Calculated properties

Mn2Ni4Zn3 (C2/m), (110) surface, 9.9 Å film / PET-OMat-S (machine-learned potential) / surface energy γ: 1.83 J/m²
Sr2PdZnAl6 (R-3), Si substituting for Al, 1 in 24 / AM05 (remark: doubtful: it includes the strain energy of another functional's geometry) / substitution energy: 0.21 eV
SnAg₄Sb (P4/mmm) / PET-OMat-S (machine-learned potential) / volume: 20.7 Å³/atom
In₂Ag₃Ca₂ (C2/m) / PET-MAD-S 1.6 (machine-learned potential) / volume: 24.0 Å³/atom
PdZr₂Se₆ (C2/m), (100) surface plane, 9.9 Å thick / r²SCAN / IP: 5.08 eV
RhNiF₆ (P312), (112̄0) surface plane, 9.5 Å thick / r²SCAN / electronic DOS in a window of about ±0.2 eV centered on the Fermi energy: 0.460 states/eV per atom / near-E_F spin polarization: -96.58 % / largest on-site spin moment: 1.921 μB
BaBOF₃ (P2₁/c), substitutional H on the F site (site 2 of 3), 1 out of 24 / HSE06 / theoretical largest eigenvalue gap in the neighborhood of the Fermi level: 6.670 eV / theoretical HOMO-LUMO gap: 6.670 eV
ZnIrLa (Pnma) / PET-OMAD-S (machine-learned potential) / bulk modulus K: 101 GPa
ZnAu₂Ni (P4/mmm), neutral Zn monovacancy, 32-atom cell, chemical potentials of the pure elements / PBEsol / defect formation energy: 1.44 eV
FeCo2 (C2/m) / SOGGA / electronic DOS in a window of about ±0.2 eV centered on the Fermi energy: 0.927 states/eV per atom / near-E_F spin polarization: -67.48 % / largest on-site spin moment: 2.605 μB
Ga₆Co₅Mn (Immm), (001) surface plane, 18.0 Å thick / r2SCAN+rVV10 / WF: 4.68 eV
In2SnO5 (Cmcm) / r²SCAN / volume: 14.1 Å³/atom